Computed values

When a two-dimensional (2D) nanosheet of MoSSe (under an in-plane biaxial strain of +1%) is calculated with rSCAN, the energy relative to the unstrained cell is 2.825 meV/atom and the mean in-plane stress, positive in tension is 1.528 N/m.
When a two-dimensional (2D) nanosheet of Pd₂TeSeS₂ is calculated with DFT (r2SCAN) (remark: doubtful), the electron affinity is 4.09 eV.
When ZrGeN₂ (space group P4/mmm) is calculated with MACE-MPA-0 (machine-learned potential) (remark: without LO-TO splitting), the highest zone-center phonon is 338 cm-1.
We ran AM05 on SnMn₃ (space group P6₃/mmc) (ferromagnetic) and found that its magnetic moment is 1.23 μB/atom.
When hexagonal GaTe (space group P63/mmc) is calculated with rev-vdW-DF2, the energy relative to the P-6m2 structure is 0.79 meV/atom and the density of states within about 0.2 eV of the Fermi level is 0.020 states/eV per atom.
We ran GFN1-xTB (tight binding) on ordered AlSb₀.₂₅As₀.₇₅ (space group P4̄3m) (-1.5% uniaxial deformation along [001]) and found that its volume is 22.5 Å³/atom.
We ran DFT (r2SCAN) on KBi2 (space group Fd-3m) (+1.2% biaxial strain in the (001) plane) (remark: doubtful: the k-mesh, or the interpolation on it, may be too coarse) and found that its density is 6.993 g/cm³, its mean distance to the nearest neighbour is 3.532 Å, its shortest distance from K to its first shell of neighbours is 3.887 Å, its longest distance from K to its first shell of neighbours is 4.132 Å and its strain normal to the (001) plane is -2.392 %.
We ran DFT-PBEsol on SnSi₂CGe₂ (space group I4̄m2) and found that its density of states within about 0.2 eV of the Fermi level is 0.321 states/eV per atom.
We ran PW91 on TiSiO₄ (space group F4̄3m) (shear strain of +3.6% between the [110] and [001] directions) (remark: doubtful) and found that its hole mass (harmonic mean over directions) is 1.551 m_e.
We ran DFT-PBEsol on Ti₂SrBaO₆ (space group Pm) and found that its lattice constant a is 3.958 Å, its lattice constant b is 3.934 Å, its lattice constant c is 7.900 Å, its density is 5.625 g/cm³, its mean distance to the nearest neighbour is 2.072 Å and its β of the conventional cell is 90.10 °.
We ran rev-vdW-DF2 on ordered Sc₀.₇₅In₀.₂₅N (space group P4̄3m) (+1% biaxial (111) strain at constant perpendicular cell length) and found that its electron effective mass is 0.31 m_e.
When orthorhombic TiLiPO₅ is calculated with DFT (LDA), the formation energy is -2.95 eV/atom.
We ran DFT-PBE on Cu₃Cd₃P₄ (space group P4̄2m) and found that its volume is 19.8 Å³/atom.
In the lab, TiBaO3 (P4mm) shows a formation enthalpy of -394.8 kcal/mol. We ran DFT-PBE on cubic TiBaO₃ and found that its formation energy is -3.09 eV/atom.
When A15 GaV₃ is calculated with DFT (r2SCAN), the density of states within about 0.2 eV of the Fermi level is 1.706 states/eV per atom.
We ran DFT-PBE on PbCdFe₄Mn₂ (space group R3̄m) and found that its volume is 14.4 Å³/atom.
We ran MACE-MPA-0 (machine-learned potential) on ordered SnS₁.₅Te₀.₅ (space group Ima2) and found that its formation energy is -0.29 eV/atom.
When shandite-type In₂Co₃S₂ is calculated with BLYP, the density of states within about 0.2 eV of the Fermi level is 0.888 states/eV per atom.
When NbVO₄ (space group Cmmm) is calculated with WC, the formation energy is -2.64 eV/atom.
We ran DFT-PBEsol on Ga4As3Bi (space group Pmm2) and found that its volume is 24.7 Å³/atom.
When AlInPAs (space group R3m) (-1.5% biaxial (0001) strain at constant perpendicular cell length) is calculated with SevenNet-l3i5 (machine-learned potential) (remark: without LO-TO splitting), the highest zone-center phonon is 379 cm-1.
When a two-dimensional (2D) nanosheet of Ga₂ScSb₃Te₉ is calculated with DFT-PBEsol, the mean distance to the nearest neighbour is 2.851 Å, the height between the outermost atoms is 6.997 Å, the lattice constant a is 7.163 Å and the mean distance from the Sc site to its 6 nearest neighbours is 2.906 Å.
We ran DFT-PBE on AlInSc₃N₅ (space group R3m) (+1% uniaxial deformation along [11̄00]) and found that its mean transverse strain is -0.233 %.
We ran revTPSS on HgPbTe₂ (space group R3̄m) (2 GPa) and found that its density of states within about 0.2 eV of the Fermi level is 0.338 states/eV per atom and its mean Fermi velocity is 6.642 10⁵ m/s.